{"compound": "Co2Be", "space_group": "I4/mcm", "system": "(211) surface", "method": "GGA-PBEsol", "surface energy per unit area [J m-2]": 2.80}
{"compound": "VCd4Na3S8", "space_group": "No. 81", "system": "(001)-oriented surface", "method": "r²SCAN+rVV10", "surface energy per unit area [J m-2]": 0.43}
{"compound": "Ga3Ru4Cr", "space_group": "No. 139", "system": "(001)-oriented surface", "method": "r2SCAN meta-GGA", "surface energy per unit area [J m-2]": 2.52}
{"compound": "V3Al2GaO12", "space_group": "No. 5", "system": "(201)-oriented surface", "method": "r2SCAN meta-GGA", "surface energy per unit area [J m-2]": 0.91}
{"compound": "Ta2ReOs3Al2", "space_group": "Pn-3m", "system": "(310) surface", "method": "r2SCAN meta-GGA", "surface energy per unit area [J m-2]": 3.45}
{"compound": "Nb5TiC4", "space_group": "No. 12", "system": "(100)-oriented surface", "method": "r2SCAN meta-GGA", "surface energy per unit area [J m-2]": 2.19}
{"compound": "V2NbCaN5", "space_group": "No. 63", "system": "(130)-oriented surface", "method": "r2SCAN meta-GGA", "surface energy per unit area [J m-2]": 0.98}
{"compound": "Li3Be2(PO4)F4", "space_group": "I-4", "system": "(101) surface", "method": "r2SCAN meta-GGA", "remark": "may be polar", "surface energy per unit area [J m-2]": 0.69}
{"compound": "AlBe2CuFe2", "space_group": "No. 123", "system": "(102)-oriented surface", "method": "r2SCAN meta-GGA", "surface energy per unit area [J m-2]": 2.08}
{"compound": "V2Nb5N8", "space_group": "No. 63", "system": "(112)-oriented surface", "method": "r2SCAN meta-GGA", "surface energy per unit area [J m-2]": 2.07}
{"compound": "InMn2Th2", "space_group": "No. 65", "system": "(130)-oriented surface", "method": "r2SCAN meta-GGA", "surface energy per unit area [J m-2]": 1.14}
{"compound": "V2O5", "space_group": "No. 44", "system": "(112)-oriented surface", "method": "r2SCAN meta-GGA", "surface energy per unit area [J m-2]": 0.41}